Computed values

Crystal; System; Method; Remark; Quadrupole coupling C_Q of ⁷¹Ga [MHz]
a-InGaZnO4 at a low density of 5.53 g/cm³; "Ga atom (bonded to 4 O; to 5 O without the defect; 2.42 Å from the defect) at an O vacancy (charge +2; the missing O was bonded to 3 Ga and 1 Zn; nearest metals Ga at 2.1 Å, Zn at 2.3 Å, Ga at 2.4 Å, Ga at 2.4 Å and Ga at 3.1 Å)"; HSE06 on r2SCAN geometries; "such values missed their lab check; a learned potential made the glass"; 13.5